According to r²SCAN+D4, La4S2TeSeH4 (C2/m) (remark: doubtful: it includes the strain energy of another functional's geometry) has an energy relative to the composition-weighted average of La$_{2}$STeH$_{2}$ and La$_{2}$SSeH$_{2}$ in their P$\bar{3}$m1 forms of 11.36 meV per atom.